Computed values

With r2SCAN meta-GGA, we obtain for a (0001) slab of beta-silicon nitride (7.2 Å film) (remark: doubtful: it includes the strain energy of another functional's geometry) a specific surface energy of 3.06 J/m². Experiment gives Si3N4 (phase not stated) a mean surface energy of 1.8 J/m² (clean powder surface).
Calculations on a (001) slab of beta-TaNO (P2₁/c) (10.3 Å film) with vdW-DF-C09 yield a conduction band minimum below the vacuum level of 5.05 eV.